Simulation summary

## RuMgLaBaO<sub>6</sub> (space group I-4)
a search for hops corrected in HSE06 (with a learned potential, which alone relaxed some or all structures) results
remark: here with no correction for the supercell's size
migration barrier for O by vacancies along the easiest path, by HSE06: 0.90 eV

## MnCuO<sub>2</sub> (space group C2/m)
a search for hops corrected in HSE06 (with a learned potential, which alone relaxed some or all structures) results
migration barrier for O by vacancies along the easiest path, by HSE06: 0.78 eV

## TaCaO<sub>2</sub>N (space group Pmc2<sub>1</sub>), ion: O, by: vacancy, directions: 1
a search for hops corrected in HSE06 (with a learned potential, which alone relaxed some or all structures) results
migration barrier for O by vacancies along the easiest path, by HSE06: 0.41 eV

## BaTa2O6 (space group Pbam), ion: O, by: vacancy, directions: 1
a search for hops corrected in HSE06 (with a learned potential, which alone relaxed some or all structures) results
remark: here with no correction for the supercell's size
migration barrier for O by vacancies along the easiest path, by HSE06: 0.79 eV

## Hf<sub>7</sub>Ba<sub>2</sub>O<sub>16</sub> (space group R-3)
HSE06 (on a learned potential's structures, which DFT didn't relax again where its forces were small, with any size correction from that potential's own relaxations, and in HSE06's lattice) results
migration barrier for O by vacancies along the easiest path, by HSE06: 1.99 eV

## Sn<sub>2</sub>MgO<sub>5</sub> (space group Cmcm)
HSE06 (on a learned potential's structures, which DFT didn't relax again where its forces were small, with any size correction from that potential's own relaxations, and in HSE06's lattice) results
remark: here with no correction for the supercell's size
migration barrier for O by vacancies along the easiest path, by HSE06: 0.63 eV

## CuGd<sub>3</sub>O<sub>6</sub> (space group P-1)
HSE06 (on a learned potential's structures, which DFT didn't relax again where its forces were small, with any size correction from that potential's own relaxations, and in HSE06's lattice) results
remark: here with no correction for the supercell's size
migration barrier for O by vacancies along the easiest path, by HSE06: 1.20 eV

## monoclinic Gd<sub>2</sub>O<sub>3</sub> (space group C2/m), ion: O, by: vacancy, directions: 1
a search for hops corrected in HSE06 (with a learned potential, which alone relaxed some or all structures) results
migration barrier for O by vacancies along the easiest path, by HSE06: 0.38 eV

## wolframite NbInO<sub>4</sub>
HSE06 (on a learned potential's structures, which DFT didn't relax again where its forces were small, with any size correction from that potential's own relaxations, and in HSE06's lattice) results
remark: here with no correction for the supercell's size
migration barrier for O by vacancies along the easiest path, by HSE06: 1.19 eV

## NbTaMnO<sub>6</sub> (space group P2<sub>1</sub>2<sub>1</sub>2)
HSE06 (on a learned potential's structures, which DFT didn't relax again where its forces were small, with any size correction from that potential's own relaxations, and in HSE06's lattice) results
remark: here with no correction for the supercell's size
migration barrier for O by vacancies along the easiest path, by HSE06: 1.19 eV